Calculated properties

## wurtzite GaN [P63mc], Ru on Ga's site, charge -1, spin 2, about Cs symmetry, nucleus: N with 3 Ga at 1.90 Å and 1 Ru at 2.13 Å, 2.13 Å from the atom with the most spin
DD-PBE0 on HSE06 geometries results
remark: the ground state is unsure
a_iso(¹⁴N): 3.87 MHz
¹⁴N anisotropic hyperfine constant b (A∥ = a + 2b): 0.67 MHz
¹⁴N nuclear quadrupole coupling constant: -0.95 MHz
net spin within the atom's Voronoi cell: 0.161 electrons

## slab of Si(110) whose top-layer atoms are each capped with one H, etch step (*Si)(*SiH)Si(OH)2 + HF(g) → (*Si)SiF(OH)2 + *SiH2 (HF breaking the Si-Si chain bond; once the site has reacted with 1 H2O), supercell cross-section 1.25 nm²
HSE06-D3(BJ)//r2SCAN+rVV10 results
remark: not checked against measurements
reactant adsorption energy (negative if bound): -0.53 eV
E(product) − E(separated reactants): -0.46 eV
reaction energy from separated reactants to product at the most favorable site found: -0.71 eV

## bulk solid phase of ZnCl2 [Pna21], etch reaction ZnCl2(s) + HI(g) → ZnClI(g) + HCl(g)
r2SCAN+rVV10 results
overall reaction energy, normalised to the number of atoms removed: 1.35 eV

## gaseous Rh(cod), name: (1,5-cyclooctadiene)rhodium
binary-encounter-Bethe (BEB) theory on G0W0 levels//ωB97X-D3(BJ) results
remark: not checked against measurements
maximum total EI cross section: 31.5 Å²
electron energy E_max at peak ionization cross section: 69 eV

## Si4O5N2 on (001)-oriented Si, Si atom (bonded to 1 H at 1.50 Å, 1 O at 1.64 Å and 2 Si at 2.36 to 2.39 Å; 3.1 Å from the defect's centre; 1.0 Å into the Si from the interface) at a regular Si-Si bond with added 2 H (charge 0; 1.0 Å into the Si from the interface) in a stack
PBEsol ΔSCF on HSE06 geometries results
remark: atoms' shifts narrowly missed their lab check; one small model of the interface; a bond of the stack has broken; the frozen core made Si's shifts 12% too large in test molecules
Si 2p core-level shift relative to the same atom in the defect-free structure: -0.13 eV
initial-state Si 2p binding energy shift relative to the same atom in the defect-free structure: -0.33 eV
Si 2p chemical shift due to final-state effects, relative to the same atom in the defect-free system: 0.20 eV

## NbN [#187], Na at the Nb position (Na_Nb), rich limits from the elemental reference phases or the onset of spontaneous vacancy formation, neglecting secondary compound phases
PBEsol on r2SCAN geometries results
remark: not checked against measurements; a structure wasn't relaxed in its final electronic state
heat of solution of bulk sodium at the Nb-rich limit: 3.84 eV
heat of solution of bulk sodium at the N-rich limit: 1.18 eV

## amorphous SiO2 slab with 2.1 –OSiMe3/nm² and 2.1 OH/nm² on its surface, surface Si atom (bonded to O and 2 C, and to C of the adsorbate; 1.1 Å below the adsorbate-free surface's top heavy atom) beside reacted 3-hexyne (turned into C7H13 (with CH3 from the slab, on Si)), surface coverage 0.69 nm⁻²
r2SCAN ΔSCF on r2SCAN+rVV10 geometries results
remark: its lab check passed, but had no case like this; one small patch, and a learned potential made the glass; the surface is metastable, as it has a lower form; other products may be lower
Si 2p3/2 binding energy (referenced to the vacuum level of the adsorbate-free surface, calibrated to one measured line): 105.56 eV
Si 2p3/2 core-level shift with respect to the substrate line: -2.82 eV
Si 2p3/2 BE shift from the substrate line (initial-state part only): -2.31 eV
final-state contribution to the Si 2p3/2 core-level shift relative to the substrate peak: -0.51 eV

## gas-phase dissociative electron ionization of NbCl5(thf) with loss of Cl⁺, leaving neutral NbCl4(thf) and 2 outgoing electrons, thf: tetrahydrofuran
ωB97M-V//ωB97X-D3(BJ) results
remark: not checked against measurements
thermodynamic threshold (T = 0 K): 15.70 eV

## monoclinic ZrO2 [#14], Cl–Ta complex (Cl_O–Ta_Zr), most stable geometry for each charge state
HSE06 hybrid DFT results
remark: not checked against measurements
ε(0/+) − E_v: 4.57 eV
pressure derivative of the (+1/0) level position above the valence-band maximum: 7 meV/GPa
pressure derivative of the (+1/0) level depth below the conduction-band minimum: -11 meV/GPa

## As vacancy complexed with 2 H near the Al2O3/As-terminated GaAs(001) heterointerface, 0.7 Å below the upper Al2O3/As-terminated GaAs(001) interface (interface 1), in the GaAs
HSE06 hybrid DFT results
remark: one site in one model
total spin magnetization in charge state -1: 0.00 μ_B

## bare (111)-oriented aluminum surface, surface Al atom (bonded to 6 Al, and to Cl of the adsorbate; 0.3 Å above the adsorbate-free surface's top heavy atom; one of 4 alike) beside intact adsorbed MoCl5, surface coverage 0.91 nm⁻²
PBEsol ΔSCF on r2SCAN+rVV10 geometries results
remark: its lab check passed, but had no case like this; may be in another magnetic state
Al 2p3/2 BE (vs. E_F, one-point calibration to experiment): 72.99 eV
Al 2p3/2 core-level shift with respect to the substrate line: 0.34 eV

## SiH3CH3* → SiH2CH3* + H* on Cl-precovered, Si-terminated tetragonal WSi2(112) (8.0 Cl/nm²), cell cross-section 1.24 nm^2
harmonic transition-state theory on r2SCAN+rVV10//rev-vdW-DF2 results
remark: the same calculation in rev-vdW-DF2 missed its lab check on clean surfaces' barriers; the layer has a lower arrangement that the search missed; the surface itself rearranges; counts from the reactant's rearranged layer; the top may be too high, as its layer is in a higher form than the reactant's; may include a further rebuilding of the surface
log10 of the probability of reaction per impinging gas molecule at 300 °C, provided the layer does not block it: -17.1

## Si,C-codoped wurtzite Al0.75Sc0.25N with 4.17% of the cation sites occupied by Si and 4.17% of the anion sites by C, fully relaxed, one Al34Sc12Si2C2N46 SQS, lowest unconstrained polarization switching pathway found for 48 f.u.
HSE06 on r2SCAN+rVV10 geometries results
remark: not checked against measurements
activation barrier for ferroelectric switching: 82.8 meV per formula unit

## dissociation of adsorbed CH3CH(CH3)OH into adsorbed CH3C(CH3)OH and H on PF3-precovered Mo(110) (3.6 PF3 per nm²), cell cross-section 1.12 nm^2
rev-vdW-DF2 results
remark: this method missed its lab check on clean surfaces' barriers
barrier height from the adsorbed reactant to the transition state: 0.97 eV
transition-state destabilisation relative to the clean surface, both energies referenced to the gas (positive = less stable): -0.26 eV

## In-Ga-Zn oxide (amorphous, 1:3:2 metal atomic ratio), nearest metal to an H on metal at an O vacancy holding one H (charge -1; with two electrons trapped on metals)
LAK ΔSCF on r2SCAN geometries results
remark: not checked against measurements; a learned potential made the glass; without the cell's charged background, about 0.2 eV higher per unit of positive charge; some sites may ionize in a larger cell; some sites aren't minima in HSE06; some sites include a lasting rearrangement of the glass; most sites are probably less stable than at charge +1
average Zn 2p binding energy shift for 9 sites occupied by Zn, with respect to the Zn average in the defect-free film: -0.04 eV
ΔE_B(Zn 2p) relative to the Zn average in the defect-free film (minimum of 9 Zn sites): -0.45 eV
XPS binding-energy shift of Zn 2p from the zinc average in the defect-free film (highest value among 9 sites where the probed atom is Zn): 0.38 eV

## C [#227], Al–B complex (Al_C–B_C), charge -1, spin 1/2, about C3v symmetry, nucleus: C with 4 C at 1.53 to 1.55 Å, 2.57 Å from the atom with the most spin, mean of 6 alike
r2SCAN on HSE06 geometries results
remark: in a test radical the isotropic part was over 25% off the all-electron value
isotropic HFCC for ¹³C: 4.37 MHz
dipolar ¹³C hyperfine coupling constant T (A∥ = a_iso + 2T): 1.04 MHz

## AuAl2 [Fm-3m], interstitial P, P takes a site of Au and pushes that atom out, under 1 bar of P2, if no compound forms
r2SCAN+rVV10 on rescaled r2SCAN geometries results
remark: not checked against measurements; the lowest interstitial has a host atom off its site, which may take a high barrier to reach; in the undisturbed crystal it would dissolve less, bind to vacancies more strongly and perhaps move faster
base-10 logarithm of the solid solubility of phosphorus at 100 °C in atoms per matrix atom: -11.2
base-10 logarithm of the solid solubility of phosphorus at 400 °C in atoms per matrix atom: -7.9
base-10 logarithm of the solid solubility of phosphorus at 800 °C in atoms per matrix atom: -6.3

## reaction HfCpCl3* → Hf(cyclo[CCHCHCHCH])Cl3* + H* on Hf/N-terminated HfN(100)
rev-vdW-DF2 results
remark: this method puts whole depositions too far uphill
energy of reaction with all species adsorbed separately: -0.67 eV

## amorphous In-Zn oxide (In:Zn = 5:1), O atom (bonded to 3 In and 1 Zn; 3.60 Å from the defect) at an O vacancy (charge +2; the missing O was bonded to 4 In; nearest metals In at 2.1 Å, In at 2.4 Å, In at 2.6 Å, In at 3.1 Å and In at 3.1 Å)
LAK on r2SCAN geometries results
remark: such values missed their lab check; a learned potential made the glass
¹⁷O NMR quadrupolar coupling parameter C_Q: 2.05 MHz

## intact O2 molecule in the interstitial space of amorphous In–Ga–Zn oxide (In/Ga/Zn = 5/1/3), sites beside voids, averaged
DD-PBE0 results
remark: a learned potential made the glass; not checked against measurements, and a related check on crystals missed
E_c − ε(2-/0): 0.70 eV
E_c − ε(-/0): 0.92 eV

## amorphous Al2O3 layer on a bixbyite-structured In2O3(001) substrate, Al atom (bonded to 5 O at 1.74 to 2.03 Å; 3.8 Å from the defect's centre; 1.4 Å into the amorphous Al2O3 from the interface) at an O vacancy with 2 N in place of 2 O beside it (charge +4; 0.9 Å into the amorphous Al2O3 from the interface) in a stack
r2SCAN ΔSCF on HSE06 geometries results
remark: atoms' shifts narrowly missed their lab check; one small model of the interface; includes a wider rearrangement of the stack; atoms move off their sites; the frozen core made Al's shifts 12% off in test molecules
ΔE_B(Al 2p) referenced to the average line position inside the a-Al2O3 layer without the defect: 0.20 eV

## antiferrodistortive SrTiO3, Co at the Ti position (Co_Ti), charge 0, spin 1/2, about C1 symmetry, nucleus: Co with 6 O at 1.82 to 1.95 Å, part of the defect and with the most spin
PBEsol on HSE06 geometries results
remark: transition-metal guests' couplings missed their lab check; some of the distortion may be the host's own; the orbital term is left out, and may be large
one-third of the trace of the ⁵⁹Co hyperfine tensor: -107 MHz
b(⁵⁹Co) (defined by A_∥ = a + 2b): -146 MHz

## In-Ga-Zn oxide (amorphous, 1:2:1 metal atomic ratio), Ga atom (bonded to 4 O; 3.99 Å from the defect) at an O vacancy holding one H (charge +1; as H on metal; the missing O was bonded to 1 In, 1 Ga and 1 Zn; nearest metals Zn at 2.0 Å, Ga at 2.0 Å, In at 2.9 Å, Ga at 3.1 Å and Ga at 3.2 Å)
LAK on r2SCAN geometries results
remark: such values missed their lab check; a learned potential made the glass
NQCC C_Q for Ga-71: -10.8 MHz

## Si nitride Si-N scission by NH3 (Si(NH2)3-NH2 cluster, aqueous phase), 3 extra explicit H2O, [etchant] = 1 M, associative pathway
DLPNO-CCSD(T)/CBS//B3LYP-D4 plus ωB97M-V/SMD solvation results
remark: this method missed its lab check; ωB97M-V's Si-N barriers are far below those from measured etch rates
Gibbs free energy of activation ΔG‡ at 25 °C for the greatest climb from the reactants or any previously reached minimum: 76.3 kJ/mol
log10 of the pseudo-first-order Eyring rate constant per bond in s⁻¹ at 25 °C and 1 mol/L etchant: -0.6

## polar orthorhombic (Pca21) HfO2 with Sr on 6.25% of the cation sites and W on 6.25% of the cation sites, zero external stress, one special quasi-random Hf28Sr2W2O64 cell, domain-wall-free switching with interchange of the spacer and polar layers
DFT (PBEsol) results
remark: not checked against measurements
energy difference between the reversed and initial states at fixed dopant positions: -6.3 meV per formula unit
P_s = ΔP/2 along the c axis: 52.9 μC/cm²

## h-BN [#194], C–N complex (C_B–N_B), -1 charge state, lattice parameters fixed at experimental values
r2SCAN meta-GGA results
remark: such values missed their lab check
initial-state N 1s BE shift vs. pristine bulk (one atom, 3.5 Å from defect center): -1.06 eV
initial-state N 1s BE shift vs. pristine bulk (one atom, 4.0 Å from defect center): -1.06 eV

## monoclinic HfO2, Ba–Cu complex (Ba_Hf–Cu_i), charge +1, spin 1, about C1 symmetry, nucleus: Hf with 7 O at 2.03 to 2.37 Å, 3.35 Å from the atom with the most spin
HSE06 hybrid DFT results
remark: hardly checked against measurements for such a metal; the isotropic part lacks core polarization
A_iso(¹⁷⁷Hf): -11.7 MHz
dipolar ¹⁷⁷Hf hyperfine coupling constant T (A∥ = a_iso + 2T): 0.30 MHz

## a-In-Ga-O (cation ratio In:Ga = 1:2), O atom (bonded to 1 In and 2 Ga; 3.87 Å from the defect) at interstitial H (charge +1; as a hydroxyl; nearest metals Ga at 2.5 Å, Ga at 2.6 Å, Ga at 2.8 Å, Ga at 2.9 Å and In at 3.1 Å)
r2SCAN meta-GGA results
remark: such values missed their lab check; a learned potential made the glass; includes a lasting rearrangement of the glass
¹⁷O NMR quadrupolar coupling parameter C_Q: 3.89 MHz
η (EFG): 0.77

## amorphous In-Ga-Zn oxide (In:Ga:Zn = 1:1:2), Zn atom (neighbours O at 1.89, 1.98, 2.04 and 2.07 Å; nearest metal Ga at 2.70 Å; 3.66 Å from the defect) at an O vacancy (charge +2; the missing O was bonded to 2 In and 1 Ga; nearest metals In at 2.3 Å, In at 2.3 Å, Ga at 3.2 Å, Ga at 3.3 Å and Ga at 3.3 Å)
LAK on r2SCAN geometries results
remark: such values missed their lab check; a learned potential made the glass; includes a lasting rearrangement of the glass
C_Q(⁶⁷Zn): -25.1 MHz
η (EFG): 0.67

## a-In-Zn-O (cation ratio In:Zn = 1:2), O atom (bonded to 1 In and 3 Zn at 1.95 to 2.16 Å), non-defective cell, melt-quench realization 5
r2SCAN meta-GGA results
remark: such values missed their lab check; a learned potential made the glass
¹⁷O NMR quadrupolar coupling parameter C_Q: 2.88 MHz
η (EFG): 0.37

## an O vacancy near the interface of HfO2 on GaAs(110), 4.2 Å into the amorphous HfO2 from interface 1, the upper (110) face of GaAs against HfO2, at a site bonded to 4 Hf
HSE06 hybrid DFT results
remark: one site in one model
total spin magnetization in charge state -1: 1 μ_B
minimum Hf–Hf distance across the vacancy (q = -1): 3.20 Å
max. Hirshfeld spin per atom (Hf, q = -1): 0.30 μ_B

## In-Ga-Zn oxide (amorphous, 3:1:2 metal atomic ratio), O atom (bonded to 4 In; 3.14 Å from the defect) at an O vacancy holding two H (charge +2; as one H on metal and a hydroxyl; the missing O was bonded to 1 In and 2 Zn; nearest metals Zn at 1.9 Å, Zn at 2.0 Å, In at 2.1 Å, In at 3.3 Å and Ga at 3.4 Å)
LAK on r2SCAN geometries results
remark: such values missed their lab check; a learned potential made the glass
¹⁷O NMR quadrupolar coupling parameter C_Q: 2.42 MHz